DFT results

Calculations on NbTi5C3N3 (space group P4mm) with GGA-PBEsol yield an elastic constant C33 of 602.7 GPa, an elastic constant C44 of 182.2 GPa, a Poisson's ratio (Hill average) of 0.217, a longitudinal speed of sound in a polycrystal of 9.874 km/s, a transverse speed of sound in a polycrystal of 5.938 km/s and an elastic Debye temperature of 913.2 K.
With DSH, we obtain for C₄O₆ (space group P2₁/c) a calculated smallest direct gap of 7.117 eV.
With GGA-PBEsol, we obtain for GaAlNAs (space group P222₁) a shear modulus (Hill average) of 45.48 GPa, a Young's modulus (Hill average) of 119.6 GPa, a Poisson's ratio (Hill average) of 0.315, a Vickers hardness (empirical estimate) of 6.867 GPa, a longitudinal speed of sound in a polycrystal of 5.910 km/s and a transverse speed of sound in a polycrystal of 3.072 km/s.
Calculations on cubic perovskite PbMoO₃ (space group Pm3̄m) with HSE06 hybrid DFT yield a volume of 12.6 Å³/atom.